{"formula": "alpha-quartz SiO2", "sg": "P3221", "case": "Zr on Si's site next to interstitial O, charge -1, spin 1/2, about C1 symmetry, nucleus: Si with 4 O at 1.59 to 1.63 Å, 2.92 Å from the atom with the most spin", "xc": "HSE06 hybrid DFT", "remark": "the isotropic part lacks core polarization", "principal ²⁹Si hyperfine value (smallest in size) [MHz]": 0.38, "principal ²⁹Si hyperfine value (middle in size) [MHz]": 1.66, "principal ²⁹Si hyperfine value (largest in size) [MHz]": 1.72}